First-principles data

When an O atom (bonded to 1 In and 3 Zn; 3.98 Å from the defect) at interstitial H (charge +1; as a hydroxyl; nearest metals Zn at 2.4 Å, Zn at 2.4 Å, In at 2.7 Å, In at 2.7 Å and In at 2.7 Å) in a-InGaZnO4 at a low density of 5.24 g/cm³ is calculated with r²SCAN (remark: not checked against measurements; a learned potential made the glass; without the cell's charged background, about 0.2 eV higher per unit of positive charge; with the core hole its sign may differ), the initial-state O 1s binding energy relative to the average for oxygen in the defect-free film is 0.09 eV and the O 1s BE shift (initial state only, same atom, defective minus pristine) is 0.17 eV.